formula & symmetry & case & functional & remark & result \\
\hline
ordered Mg0.25Cd0.75Se & R3m & - & HSE06 & - & density 4.966 g/cc; mean nearest-neighbor separation 2.627 Å; a-axis length 4.312 Å; unit-cell parameter c 42.20 Å; mean distance between the selenium site and the 4 closest atoms 2.640 Å \\
Zr4Co3NiSi4 & I-42m & - & SCAN+rVV10 & - & electronic density of states near the Fermi level (within about 0.4 eV) 0.656 states/eV per atom; spin polarization near EF -61.37 %; largest on-site spin moment 0.925 Bohr magnetons \\
Sr4CaZn & P4/mmm & - & r2SCAN-L & - & electronic density of states near the Fermi level (within about 0.2 eV) 1.221 states/eV per atom \\
Pt5Rh3 & R-3m & - & r²SCAN & - & formation enthalpy 0.00 eV per atom \\
Ca5Au4Mg & P4/mmm & - & SevenNet-0 (machine-learned potential) & - & cell volume per atom 25.7 Å3/atom \\
La4Ni3PtO10 & P-1 & - & PBEsol & - & net magnetic moment μ 0.16 μ_B/atom \\
GeI3F & Pnma & at 4.5 GPa & r2SCAN+rVV10 & - & mh* (harmonic average over directions) 0.703 m_e \\
C4H6N6O3 & C2/c & -2.4% biaxial strain in the (001) plane & r²SCAN & - & mh* (harmonic average over directions) 3.144 m_e \\
Mg2HfZrRh2Ga2 & P-4m2 & - & GAM & - & cell volume per atom 17.5 Å3/atom \\
AuZnI3 & C2/m & on the lattice of InZnI3 & HSE06 & doubtful: a control may not isolate what it is meant to, or may not be quite as described & calculated direct band gap 3.361 eV; median energy of optical transitions 7.089 eV \\
2H-silicon carbide & P63mc & started as wurtzite & MACE-MPA-0 (machine-learned potential) & - & relative energy vs. the P63mc polymorph 7.26 meV/atom \\
Hf2SnS2Se4 & P3m1 & at 2 GPa & LDA & doubtful: the gap is so narrow that the bands may be inverted & me* 0.39 m_e \\